Relaxed structures from a DFT study of Re at the coincidence interface of Ru(0001) with Ti-terminated TiN(111)

They can include metastable forms and reference structures, such as a clean host or a free molecule. Learned potentials proposed many of the starting structures, and made any amorphous part.

A periodic cell (N39ReRu95Ti52), relaxed in r2SCAN with the first 42 atoms held:
187
Lattice="10.8172 0 0 -5.4086 9.368 0 5.4086 -3.1227 22.3658" pbc="T T T"
N 11.245 -1.65 18.346
N 12.058 1.209 18.323
N 4.123 1.935 18.346
N 9.988 3.342 18.346
N 8.332 -2.351 18.398
N 14.12 -0.964 18.357
N 6.186 -0.238 18.398
N 9.146 0.509 18.357
N 7.038 2.648 18.37
N 2.091 4.081 18.357
N 4.997 4.837 18.37
N 7.913 5.509 18.37
N 0.021 6.216 18.398
Ti 4.906 -1.505 19.528
Ti 7.875 -0.608 19.528
Ti 10.822 0.037 19.503
Ti 2.873 0.724 19.503
Ti 5.772 1.468 19.542
Ti 11.661 2.865 19.503
Ti 6.649 4.332 19.535
Ti 9.567 5.004 19.542
Ti 1.758 5.74 19.528
Ti 4.608 6.523 19.542
Ti 12.869 -2.195 19.551
Ti 8.705 2.208 19.551
Ti 3.782 3.613 19.551
Ru 5.323 3.512 21.736
Ru 8.022 3.593 21.736
Ru 6.603 5.89 21.736
Ru 10.685 -1.152 21.754
Ru 13.416 -1.059 21.762
Ru 3.972 1.2 21.754
Ru 6.758 1.179 21.762
Ru 9.415 1.167 21.762
Ru 12.058 1.209 21.77
Ru 2.526 3.518 21.762
Ru 10.7 3.578 21.754
Ru 3.865 5.813 21.762
Ru 9.325 6.002 21.762
Ru 8.022 -1.197 21.864
Ru 5.342 -1.083 21.864
Ru 1.175 5.907 21.864
Ru 5.276 0.406 1.531
Ru 7.974 0.436 1.53
Ru 3.951 2.762 1.549
Ru 6.637 2.768 1.522
Ru 9.357 2.783 1.55
Ru -0.083 5.107 1.531
Ru 2.61 5.132 1.53
Ru 5.298 5.124 1.523
Ru 8.008 5.105 1.524
Ru -1.459 7.428 1.531
Ru 1.238 7.455 1.504
Ru 3.933 7.483 1.532
Ru 6.636 7.454 1.55
Ru 2.588 0.401 1.585
Ru 10.682 0.446 1.585
Ru 1.265 2.783 1.585
Ru 6.641 -0.359 3.646
Ru 5.299 1.981 3.641
Ru 7.995 1.995 3.638
Ru -1.461 4.341 3.642
Ru 3.948 4.333 3.639
Ru -2.821 6.669 3.639
Ru -0.106 6.673 3.646
Ru 2.587 6.682 3.645
Ru 5.284 6.676 3.642
Ru 1.228 -0.36 3.672
Ru 3.951 -0.372 3.654
Ru 9.329 -0.349 3.653
Ru -0.118 2.002 3.671
Ru 2.603 1.986 3.671
Ru 1.251 4.35 3.654
Ru 6.646 4.332 3.65
Ru 2.591 0.418 5.794
Ru 5.298 0.428 5.821
Ru 7.989 0.441 5.819
Ru 10.687 0.434 5.794
Ru 1.245 2.781 5.792
Ru 3.962 2.769 5.81
Ru 6.649 2.777 5.824
Ru 9.34 2.793 5.809
Ru -0.118 5.121 5.819
Ru 2.6 5.115 5.817
Ru 5.293 5.108 5.825
Ru 7.99 5.117 5.824
Ru -1.474 7.445 5.818
Ru 6.63 7.439 5.81
Ru 1.236 7.457 5.823
Ru 3.935 7.452 5.821
Ru 3.934 -0.362 7.914
Ru 12.025 -0.364 7.881
Ru 6.653 -0.344 7.944
Ru 9.339 -0.342 7.916
Ru 2.61 1.975 7.88
Ru 5.31 1.986 7.934
Ru 8.022 2.012 7.933
Ru 10.701 2.021 7.88
Ru 1.246 4.337 7.912
Ru 3.943 4.301 7.931
Ru 9.343 4.355 7.933
Ru -0.128 6.683 7.943
Ru 2.586 6.663 7.943
Ru 5.276 6.661 7.935
Ru 7.964 6.689 7.933
Re 6.644 4.333 7.983
Ru 2.539 0.384 9.965
Ru 10.676 0.495 9.966
Ru 1.295 2.762 9.961
Ru 5.283 0.357 10.071
Ru 8.013 0.447 10.08
Ru 3.965 2.663 10.077
Ru 6.682 2.764 10.097
Ru 9.428 2.855 10.079
Ru -0.051 5.148 10.071
Ru 2.588 5.088 10.079
Ru 5.262 5.082 10.095
Ru 7.983 5.155 10.096
Ru -1.496 7.469 10.081
Ru 1.234 7.458 10.059
Ru 3.875 7.497 10.073
Ru 6.533 7.487 10.079
Ti 5.018 -1.432 12.33
Ti 7.888 -0.743 12.33
Ti 10.835 -0.097 12.304
Ti 2.989 0.796 12.304
Ti 5.842 1.486 12.287
Ti 8.696 2.139 12.296
Ti 0.729 2.921 12.304
Ti 3.735 3.657 12.298
Ti 6.652 4.332 12.286
Ti 9.521 5.05 12.289
Ti 1.641 5.797 12.329
Ti 4.595 6.457 12.288
Ti 7.527 7.197 12.297
N 12.523 -0.468 13.436
N 10.379 1.644 13.436
N 2.463 2.445 13.435
N 9.564 -1.215 13.478
N 4.591 0.258 13.479
N 7.465 0.944 13.491
N 5.388 3.153 13.466
N 8.302 3.824 13.466
N 0.391 4.581 13.478
N 3.312 5.321 13.49
N 6.263 6.013 13.465
N -1.64 6.727 13.491
N 1.243 7.454 13.512
Ti 12.06 1.207 14.634
Ti 11.238 -1.674 14.673
Ti 3.329 -0.954 14.667
Ti 6.225 -0.236 14.683
Ti 9.145 0.483 14.666
Ti 4.149 1.938 14.673
Ti 7.051 2.641 14.676
Ti 9.974 3.36 14.673
Ti 2.071 4.095 14.666
Ti 4.987 4.829 14.677
Ti 7.914 5.522 14.676
Ti 0.002 6.244 14.682
Ti 2.91 6.983 14.683
N 12.902 -2.159 15.912
N 4.987 -1.438 15.937
N 7.895 -0.712 15.936
N 10.815 0.006 15.899
N 2.905 0.731 15.899
N 5.807 1.453 15.923
N 8.721 2.161 15.911
N 11.64 2.887 15.898
N 3.736 3.622 15.911
N 6.65 4.331 15.917
N 9.565 5.04 15.923
N 1.661 5.774 15.937
N 4.58 6.5 15.924
Ti 6.65 -1.914 17.199
Ti 9.564 -1.189 17.168
Ti 12.486 -0.47 17.152
Ti 4.564 0.247 17.169
Ti 7.471 0.97 17.163
Ti 10.392 1.677 17.151
Ti 2.481 2.418 17.152
Ti 5.386 3.139 17.158
Ti 8.315 3.832 17.157
Ti 0.412 4.567 17.169
Ti 3.329 5.301 17.163
Ti 6.25 6.022 17.157
Ti 9.151 6.722 17.164

A periodic cell (N39ReRu95Ti52), relaxed in r2SCAN with the first 42 atoms held:
187
Lattice="10.8172 0 0 -5.4086 9.368 0 5.4086 -3.1227 22.3658" pbc="T T T"
N 11.245 -1.65 18.346
N 12.058 1.209 18.323
N 4.123 1.935 18.346
N 9.988 3.342 18.346
N 8.332 -2.351 18.398
N 14.12 -0.964 18.357
N 6.186 -0.238 18.398
N 9.146 0.509 18.357
N 7.038 2.648 18.37
N 2.091 4.081 18.357
N 4.997 4.837 18.37
N 7.913 5.509 18.37
N 0.021 6.216 18.398
Ti 4.906 -1.505 19.528
Ti 7.875 -0.608 19.528
Ti 10.822 0.037 19.503
Ti 2.873 0.724 19.503
Ti 5.772 1.468 19.542
Ti 11.661 2.865 19.503
Ti 6.649 4.332 19.535
Ti 9.567 5.004 19.542
Ti 1.758 5.74 19.528
Ti 4.608 6.523 19.542
Ti 12.869 -2.195 19.551
Ti 8.705 2.208 19.551
Ti 3.782 3.613 19.551
Ru 5.323 3.512 21.736
Ru 8.022 3.593 21.736
Ru 6.603 5.89 21.736
Ru 10.685 -1.152 21.754
Ru 13.416 -1.059 21.762
Ru 3.972 1.2 21.754
Ru 6.758 1.179 21.762
Ru 9.415 1.167 21.762
Ru 12.058 1.209 21.77
Ru 2.526 3.518 21.762
Ru 10.7 3.578 21.754
Ru 3.865 5.813 21.762
Ru 9.325 6.002 21.762
Ru 8.022 -1.197 21.864
Ru 5.342 -1.083 21.864
Ru 1.175 5.907 21.864
Ru 5.275 0.407 1.532
Ru 7.972 0.438 1.53
Ru 3.949 2.763 1.549
Ru 6.636 2.766 1.521
Ru -0.086 5.108 1.532
Ru 2.61 5.132 1.531
Ru 5.296 5.126 1.522
Ru 8.007 5.106 1.522
Ru -1.46 7.428 1.531
Ru 1.236 7.456 1.503
Ru 3.933 7.483 1.534
Ru 2.587 0.402 1.584
Ru 10.681 0.447 1.584
Ru 1.264 2.783 1.585
Ru 9.355 2.783 1.55
Ru 6.634 7.454 1.552
Ru 6.638 -0.357 3.646
Ru 9.328 -0.346 3.649
Ru 5.298 1.98 3.645
Ru 7.989 1.994 3.644
Ru -1.463 4.343 3.646
Ru 3.944 4.338 3.64
Ru 6.646 4.334 3.639
Ru -2.821 6.665 3.639
Ru -0.109 6.674 3.647
Ru 2.584 6.68 3.64
Ru 1.222 -0.358 3.668
Ru 3.948 -0.371 3.653
Ru -0.121 2.004 3.672
Ru 2.6 1.987 3.672
Ru 1.248 4.35 3.654
Ru 5.28 6.674 3.653
Ru 2.585 0.417 5.792
Ru 5.294 0.428 5.822
Ru 7.986 0.441 5.82
Ru 10.682 0.435 5.793
Ru 1.24 2.782 5.793
Ru 3.958 2.772 5.812
Ru 6.645 2.781 5.819
Ru 9.336 2.794 5.812
Ru -0.121 5.123 5.82
Ru 2.595 5.116 5.816
Ru 5.29 5.108 5.828
Ru 7.984 5.119 5.817
Ru -1.48 7.447 5.818
Ru 6.629 7.441 5.817
Ru 1.232 7.458 5.822
Ru 3.928 7.455 5.826
Ru 3.927 -0.36 7.915
Ru 12.015 -0.353 7.884
Ru 6.646 -0.345 7.943
Ru 9.34 -0.336 7.92
Ru 2.603 1.974 7.877
Ru 5.311 1.987 7.934
Ru 8.009 2.015 7.932
Ru 10.696 2.018 7.881
Ru 1.242 4.338 7.913
Ru 3.933 4.308 7.931
Ru 9.334 4.364 7.934
Ru -0.132 6.686 7.942
Ru 2.575 6.657 7.943
Ru 7.962 6.678 7.936
Ru 6.645 4.335 7.961
Re 5.268 6.657 7.952
Ru 2.532 0.388 9.968
Ru 10.668 0.502 9.983
Ru 1.293 2.762 9.959
Ru 5.275 0.36 10.067
Ru 8.001 0.453 10.073
Ru 3.959 2.662 10.069
Ru 6.682 2.776 10.098
Ru 9.421 2.857 10.069
Ru 2.585 5.088 10.085
Ru 5.265 5.064 10.095
Ru -0.056 5.151 10.068
Ru 7.959 5.157 10.104
Ru -1.503 7.469 10.081
Ru 1.224 7.461 10.063
Ru 3.864 7.505 10.072
Ru 6.525 7.491 10.076
Ti 5.021 -1.432 12.33
Ti 7.893 -0.745 12.331
Ti 10.84 -0.099 12.312
Ti 2.993 0.794 12.305
Ti 5.845 1.489 12.283
Ti 8.697 2.137 12.291
Ti 0.73 2.92 12.303
Ti 3.739 3.658 12.294
Ti 6.658 4.329 12.305
Ti 9.522 5.048 12.284
Ti 1.643 5.797 12.331
Ti 4.607 6.454 12.275
Ti 7.534 7.194 12.295
N 12.528 -0.47 13.437
N 10.381 1.644 13.437
N 2.465 2.445 13.433
N 9.567 -1.216 13.478
N 4.594 0.256 13.479
N 7.468 0.942 13.489
N 5.39 3.152 13.466
N 8.306 3.823 13.466
N 0.394 4.58 13.476
N 3.316 5.32 13.487
N 6.267 6.013 13.466
N -1.639 6.725 13.49
N 1.246 7.454 13.512
Ti 12.063 1.206 14.634
Ti 11.241 -1.678 14.673
Ti 3.331 -0.955 14.667
Ti 6.227 -0.237 14.682
Ti 9.148 0.483 14.667
Ti 4.153 1.938 14.671
Ti 7.052 2.637 14.678
Ti 9.974 3.358 14.671
Ti 2.073 4.093 14.665
Ti 4.988 4.829 14.679
Ti 7.919 5.521 14.679
Ti 0.005 6.243 14.682
Ti 2.913 6.983 14.682
N 12.904 -2.159 15.912
N 4.989 -1.438 15.936
N 7.896 -0.713 15.936
N 10.817 0.005 15.899
N 2.907 0.731 15.898
N 5.809 1.452 15.923
N 8.723 2.161 15.911
N 11.642 2.887 15.897
N 3.737 3.621 15.911
N 6.652 4.33 15.917
N 9.567 5.04 15.923
N 1.663 5.774 15.935
N 4.581 6.5 15.924
Ti 6.65 -1.914 17.2
Ti 9.564 -1.189 17.168
Ti 12.486 -0.47 17.152
Ti 4.565 0.247 17.168
Ti 7.472 0.969 17.162
Ti 10.392 1.678 17.151
Ti 2.482 2.418 17.152
Ti 5.386 3.138 17.158
Ti 8.316 3.831 17.157
Ti 0.413 4.567 17.169
Ti 3.329 5.301 17.163
Ti 6.25 6.022 17.158
Ti 9.152 6.722 17.163

A periodic cell (N39ReRu95Ti52), relaxed in r2SCAN with the first 42 atoms held:
187
Lattice="10.8172 0 0 -5.4086 9.368 0 5.4086 -3.1227 22.3658" pbc="T T T"
N 11.245 -1.65 18.346
N 12.058 1.209 18.323
N 4.123 1.935 18.346
N 9.988 3.342 18.346
N 8.332 -2.351 18.398
N 14.12 -0.964 18.357
N 6.186 -0.238 18.398
N 9.146 0.509 18.357
N 7.038 2.648 18.37
N 2.091 4.081 18.357
N 4.997 4.837 18.37
N 7.913 5.509 18.37
N 0.021 6.216 18.398
Ti 4.906 -1.505 19.528
Ti 7.875 -0.608 19.528
Ti 10.822 0.037 19.503
Ti 2.873 0.724 19.503
Ti 5.772 1.468 19.542
Ti 11.661 2.865 19.503
Ti 6.649 4.332 19.535
Ti 9.567 5.004 19.542
Ti 1.758 5.74 19.528
Ti 4.608 6.523 19.542
Ti 12.869 -2.195 19.551
Ti 8.705 2.208 19.551
Ti 3.782 3.613 19.551
Ru 5.323 3.512 21.736
Ru 8.022 3.593 21.736
Ru 6.603 5.89 21.736
Ru 10.685 -1.152 21.754
Ru 13.416 -1.059 21.762
Ru 3.972 1.2 21.754
Ru 6.758 1.179 21.762
Ru 9.415 1.167 21.762
Ru 12.058 1.209 21.77
Ru 2.526 3.518 21.762
Ru 10.7 3.578 21.754
Ru 3.865 5.813 21.762
Ru 9.325 6.002 21.762
Ru 8.022 -1.197 21.864
Ru 5.342 -1.083 21.864
Ru 1.175 5.907 21.864
Ru 5.277 0.407 1.533
Ru 7.974 0.437 1.531
Ru 3.95 2.763 1.549
Ru 6.637 2.767 1.52
Ru 9.357 2.782 1.55
Ru -0.084 5.107 1.532
Ru 2.611 5.131 1.531
Ru 5.297 5.125 1.52
Ru 8.009 5.106 1.521
Ru -1.459 7.428 1.531
Ru 1.239 7.455 1.504
Ru 3.934 7.483 1.534
Ru 2.587 0.401 1.583
Ru 10.682 0.447 1.584
Ru 1.265 2.782 1.584
Ru 6.636 7.454 1.55
Ru 3.95 -0.372 3.649
Ru 6.641 -0.358 3.646
Ru 9.329 -0.349 3.649
Ru 5.3 1.981 3.642
Ru 7.992 1.995 3.642
Ru -1.461 4.342 3.643
Ru 1.251 4.35 3.65
Ru 3.95 4.335 3.642
Ru 6.646 4.332 3.641
Ru -2.82 6.667 3.642
Ru -0.107 6.673 3.646
Ru 2.587 6.682 3.645
Ru 5.284 6.674 3.644
Ru 1.229 -0.36 3.672
Ru -0.117 2.002 3.671
Ru 2.603 1.986 3.671
Ru 2.591 0.418 5.794
Ru 5.294 0.426 5.815
Ru 7.996 0.44 5.812
Ru 10.688 0.434 5.794
Ru 1.245 2.781 5.792
Ru 3.962 2.769 5.81
Ru 6.649 2.78 5.815
Ru 9.341 2.793 5.809
Ru -0.114 5.119 5.814
Ru 2.597 5.11 5.81
Ru 5.297 5.107 5.816
Ru 7.989 5.114 5.814
Ru 6.631 7.44 5.809
Ru -1.477 7.451 5.81
Ru 1.236 7.457 5.82
Ru 3.935 7.457 5.815
Ru 3.935 -0.36 7.914
Ru 12.028 -0.363 7.881
Ru 6.654 -0.338 7.944
Ru 9.342 -0.343 7.915
Ru 2.608 1.977 7.88
Ru 5.315 1.984 7.929
Ru 8.012 2.013 7.928
Ru 10.701 2.019 7.881
Ru 1.245 4.336 7.912
Ru 3.95 4.309 7.926
Ru 9.343 4.36 7.929
Ru -0.133 6.68 7.943
Ru 2.592 6.66 7.943
Ru 5.272 6.658 7.93
Ru 7.968 6.68 7.929
Ru 6.645 4.333 7.961
Ru 2.545 0.386 9.965
Ru 10.675 0.49 9.967
Ru 1.292 2.766 9.963
Re 1.235 7.457 10.01
Ru 5.275 0.355 10.08
Ru 8.027 0.455 10.073
Ru 3.963 2.67 10.068
Ru 6.683 2.773 10.094
Ru 9.424 2.848 10.07
Ru -0.044 5.143 10.08
Ru 2.59 5.073 10.072
Ru 5.269 5.077 10.092
Ru 7.974 5.152 10.093
Ru -1.51 7.476 10.073
Ru 3.877 7.506 10.081
Ru 6.541 7.486 10.069
Ti 5.024 -1.437 12.342
Ti 7.881 -0.746 12.342
Ti 10.834 -0.1 12.304
Ti 2.99 0.796 12.304
Ti 5.84 1.49 12.288
Ti 8.693 2.14 12.294
Ti 0.727 2.924 12.305
Ti 3.737 3.659 12.295
Ti 6.652 4.331 12.295
Ti 9.518 5.047 12.289
Ti 1.642 5.805 12.341
Ti 4.599 6.455 12.288
Ti 7.527 7.193 12.296
N 12.524 -0.469 13.434
N 10.378 1.644 13.433
N 2.463 2.446 13.433
N 9.562 -1.215 13.48
N 4.592 0.256 13.48
N 7.463 0.945 13.491
N 5.389 3.153 13.465
N 8.302 3.825 13.465
N 0.392 4.582 13.48
N 3.314 5.321 13.49
N 6.262 6.012 13.465
N -1.64 6.725 13.49
N 1.243 7.454 13.532
Ti 12.06 1.208 14.633
Ti 11.239 -1.674 14.673
Ti 3.327 -0.954 14.667
Ti 6.224 -0.234 14.689
Ti 9.146 0.484 14.668
Ti 4.148 1.939 14.672
Ti 7.051 2.641 14.679
Ti 9.973 3.36 14.673
Ti 2.072 4.093 14.666
Ti 4.987 4.828 14.679
Ti 7.913 5.523 14.678
Ti 0 6.242 14.689
Ti 2.911 6.983 14.69
N 12.902 -2.159 15.912
N 4.986 -1.438 15.939
N 7.895 -0.711 15.939
N 10.816 0.006 15.899
N 2.905 0.732 15.898
N 5.807 1.453 15.925
N 8.721 2.161 15.912
N 11.64 2.886 15.898
N 3.735 3.622 15.912
N 6.65 4.331 15.919
N 9.564 5.039 15.925
N 1.661 5.773 15.939
N 4.58 6.5 15.925
Ti 6.65 -1.914 17.202
Ti 9.564 -1.188 17.169
Ti 12.485 -0.47 17.151
Ti 4.563 0.247 17.169
Ti 7.471 0.97 17.164
Ti 10.391 1.678 17.151
Ti 2.481 2.419 17.152
Ti 5.386 3.138 17.158
Ti 8.315 3.832 17.156
Ti 0.413 4.567 17.17
Ti 3.33 5.301 17.164
Ti 6.25 6.023 17.157
Ti 9.151 6.722 17.165

A periodic cell (N39ReRu95Ti52), relaxed in r2SCAN with the first 42 atoms held:
187
Lattice="10.8172 0 0 -5.4086 9.368 0 5.4086 -3.1227 22.3658" pbc="T T T"
N 11.245 -1.65 18.346
N 12.058 1.209 18.323
N 4.123 1.935 18.346
N 9.988 3.342 18.346
N 8.332 -2.351 18.398
N 14.12 -0.964 18.357
N 6.186 -0.238 18.398
N 9.146 0.509 18.357
N 7.038 2.648 18.37
N 2.091 4.081 18.357
N 4.997 4.837 18.37
N 7.913 5.509 18.37
N 0.021 6.216 18.398
Ti 4.906 -1.505 19.528
Ti 7.875 -0.608 19.528
Ti 10.822 0.037 19.503
Ti 2.873 0.724 19.503
Ti 5.772 1.468 19.542
Ti 11.661 2.865 19.503
Ti 6.649 4.332 19.535
Ti 9.567 5.004 19.542
Ti 1.758 5.74 19.528
Ti 4.608 6.523 19.542
Ti 12.869 -2.195 19.551
Ti 8.705 2.208 19.551
Ti 3.782 3.613 19.551
Ru 5.323 3.512 21.736
Ru 8.022 3.593 21.736
Ru 6.603 5.89 21.736
Ru 10.685 -1.152 21.754
Ru 13.416 -1.059 21.762
Ru 3.972 1.2 21.754
Ru 6.758 1.179 21.762
Ru 9.415 1.167 21.762
Ru 12.058 1.209 21.77
Ru 2.526 3.518 21.762
Ru 10.7 3.578 21.754
Ru 3.865 5.813 21.762
Ru 9.325 6.002 21.762
Ru 8.022 -1.197 21.864
Ru 5.342 -1.083 21.864
Ru 1.175 5.907 21.864
Ru 5.277 0.407 1.532
Ru 7.974 0.437 1.53
Ru 3.95 2.763 1.55
Ru 6.637 2.766 1.522
Ru -0.084 5.108 1.533
Ru 2.611 5.133 1.531
Ru 5.297 5.125 1.522
Ru 8.009 5.106 1.522
Ru -1.459 7.427 1.532
Ru 1.238 7.455 1.505
Ru 3.934 7.483 1.532
Ru 6.635 7.454 1.55
Ru 2.587 0.401 1.584
Ru 10.682 0.446 1.585
Ru 1.265 2.782 1.584
Ru 9.356 2.782 1.55
Ru 3.952 -0.37 3.65
Ru 6.639 -0.356 3.642
Ru 5.3 1.98 3.646
Ru 7.992 1.993 3.644
Ru -1.464 4.344 3.642
Ru 1.254 4.35 3.65
Ru 3.949 4.336 3.644
Ru 6.646 4.332 3.643
Ru -2.82 6.664 3.641
Ru 2.588 6.679 3.641
Ru 5.283 6.675 3.647
Ru 1.228 -0.36 3.672
Ru 9.329 -0.348 3.652
Ru -0.118 2.002 3.671
Ru 2.603 1.986 3.672
Ru -0.107 6.673 3.653
Ru 2.591 0.417 5.794
Ru 5.298 0.427 5.82
Ru 7.989 0.44 5.82
Ru 10.688 0.434 5.793
Ru 1.244 2.781 5.79
Ru 3.962 2.769 5.813
Ru 6.649 2.779 5.819
Ru 9.34 2.793 5.81
Ru -0.117 5.121 5.825
Ru 2.6 5.115 5.816
Ru 5.295 5.107 5.82
Ru 7.988 5.115 5.816
Ru -1.475 7.448 5.825
Ru 6.631 7.439 5.811
Ru 1.238 7.457 5.824
Ru 3.932 7.452 5.82
Ru 3.937 -0.354 7.918
Ru 12.026 -0.363 7.88
Ru 6.647 -0.341 7.946
Ru 9.34 -0.343 7.915
Ru 2.607 1.975 7.879
Ru 5.316 1.983 7.935
Ru 8.014 2.014 7.932
Ru 10.701 2.02 7.878
Ru 1.253 4.337 7.912
Ru 3.947 4.307 7.933
Ru 9.335 4.358 7.933
Ru 2.587 6.657 7.944
Ru 5.27 6.657 7.933
Ru 7.965 6.674 7.934
Ru 6.645 4.335 7.962
Re -0.129 6.685 7.961
Ru 2.533 0.384 9.97
Ru 10.676 0.496 9.965
Ru 1.295 2.76 9.962
Ru 5.28 0.352 10.082
Ru 8.014 0.45 10.075
Ru 3.963 2.662 10.069
Ru 6.689 2.777 10.095
Ru 9.431 2.852 10.072
Ru -0.045 5.136 10.07
Ru 2.587 5.088 10.087
Ru 5.27 5.073 10.094
Ru 7.972 5.152 10.102
Ru -1.516 7.473 10.079
Ru 1.241 7.466 10.069
Ru 3.876 7.502 10.07
Ru 6.534 7.487 10.07
Ti 5.026 -1.434 12.33
Ti 7.89 -0.744 12.332
Ti 10.836 -0.098 12.303
Ti 2.99 0.797 12.306
Ti 5.842 1.488 12.283
Ti 8.694 2.14 12.291
Ti 0.728 2.922 12.305
Ti 3.735 3.66 12.292
Ti 6.65 4.331 12.299
Ti 9.512 5.054 12.289
Ti 1.638 5.794 12.336
Ti 4.597 6.456 12.282
Ti 7.525 7.196 12.297
N 12.523 -0.468 13.437
N 10.378 1.645 13.435
N 2.464 2.445 13.434
N 9.564 -1.215 13.477
N 4.591 0.255 13.478
N 7.465 0.944 13.489
N 5.388 3.153 13.465
N 8.302 3.825 13.466
N 0.39 4.58 13.478
N 3.313 5.32 13.49
N 6.261 6.014 13.465
N -1.641 6.728 13.49
N 1.244 7.453 13.514
Ti 12.061 1.208 14.633
Ti 11.238 -1.675 14.672
Ti 3.329 -0.954 14.666
Ti 6.226 -0.236 14.684
Ti 9.147 0.484 14.666
Ti 4.15 1.94 14.672
Ti 7.051 2.639 14.678
Ti 9.972 3.361 14.671
Ti 2.071 4.093 14.666
Ti 4.986 4.831 14.678
Ti 7.913 5.523 14.678
Ti 0.001 6.244 14.684
Ti 2.91 6.984 14.684
N 12.902 -2.158 15.912
N 4.987 -1.438 15.937
N 7.895 -0.712 15.936
N 10.815 0.006 15.898
N 2.905 0.732 15.898
N 5.807 1.452 15.923
N 8.721 2.161 15.911
N 11.64 2.887 15.898
N 3.736 3.622 15.911
N 6.65 4.331 15.918
N 9.565 5.04 15.924
N 1.661 5.774 15.937
N 4.58 6.5 15.924
Ti 6.65 -1.914 17.2
Ti 9.564 -1.189 17.168
Ti 12.485 -0.47 17.151
Ti 4.564 0.247 17.168
Ti 7.471 0.97 17.163
Ti 10.392 1.678 17.151
Ti 2.481 2.418 17.153
Ti 5.386 3.138 17.158
Ti 8.315 3.832 17.157
Ti 0.412 4.567 17.169
Ti 3.329 5.301 17.163
Ti 6.25 6.022 17.158
Ti 9.151 6.722 17.164
